Calculated properties

[PBEsol] RbSb (space group P212121), Sn substituting for Sb (7-fold site), 1 in 16 (remark: doubtful: the moment doesn't fit the electron count, so bands are partly filled on this k-mesh): net spin magnetization integrated over the cell = 0.888 Bohr magnetons, highest spin magnetic moment among all atomic sites = 0.180 Bohr magnetons
[PBEsol] monoclinic bichromate of potash (space group C2/c, #15), neutral oxygen vacancy (site 4 of 4), supercell of 44 atoms (remark: doubtful: the cell isn't fully relaxed): net spin magnetization integrated over the cell = 2 Bohr magnetons, highest spin magnetic moment among all atomic sites = 1.305 Bohr magnetons
[r2SCANh] MgCdZn4Te6 (space group P3m1), Hg substituting for Zn (site 4 of 4), 1 in 12: calculated width of the largest electronic gap close to EF = 1.867 eV, calculated HOMO-LUMO gap = 1.867 eV
[r²SCAN] Ge9C (space group Imm2), (100) surface, 7.7 Å film: CBM depth below vacuum = 4.59 eV
[PET-OMat-S+D3(BJ) (machine-learned potential)] Ga3PAs2 (space group Pm), neutral As vacancy (site 2 of 4), 24-atom cell, from the pure elements: energy of formation = 2.91 eV
[HSE06] cubic Mg3Y (space group Pm-3m, #221), neutral yttrium vacancy, supercell of 32 atoms (remark: doubtful): mean density of states in a window of roughly ±0.4 eV centred on EF = 0.641 states/eV per atom
[r²SCAN] cubic NiCu3 (space group Pm-3m, #221): volume per atom = 11.2 Å^3/atom
[r²SCAN] tetragonal Ca4Mg(101) surface (space group I4/m, #87), 11.1 Å thick: work function φ = 2.73 eV
[r2SCAN+SOC] monoclinic In4Sn5(010) surface (space group C2/m, #12), 7.2 Å thick (remark: doubtful: it includes the strain energy of another functional's geometry): E_surf = 0.31 J m⁻²
[WC] orthorhombic AuSnSb2(100) surface (space group Cmmm, #65), 8.8 Å thick (remark: doubtful): mean density of states in a window of roughly ±0.2 eV centred on EF = 0.782 states/eV per atom
[TM] tetragonal CaScAu4(101) surface (space group P4/mmm, #123), 13.3 Å thick: mean density of states in a window of roughly ±0.2 eV centred on EF = 0.510 states/eV per atom
[PBEsol] Al5Ga3Ge4O20 (space group P1): hole effective mass (harmonic mean over directions) = 2.844 mₑ, median photon energy of the optical transitions = 10.67 eV, enthalpy of mixing ΔH_mix from the Pnnm end members Ga2GeO5 and Al2GeO5 = 2.409 meV/atom
[r²SCAN] LaY5As3P3 (space group Cm): mean bond length at the As site for 6-fold coordination = 2.927 Å, mean bond length at the P site for 6-fold coordination = 2.894 Å
[LDA] orthorhombic Hf2Pt3 (space group Fmmm, #69): mean density of states in a window of roughly ±0.4 eV centred on EF = 0.474 states/eV per atom
[PBEsol] indium monophosphide, (110) surface slab, thickness of about 10 Å, with substitution of the outermost P by N: ionization energy = 4.79 eV
[PBEsol] hexagonal Y3MnAl3Ge2 (space group P-62m, #189): volume per atom = 19.0 Å^3/atom